AlB5Sb5As in #6 by PBEsol → longitudinal acoustic velocity (polycrystalline average) 5.824 km/s, isotropic aggregate V_S 3.564 km/s, Debye temperature from elastic constants 441.3 K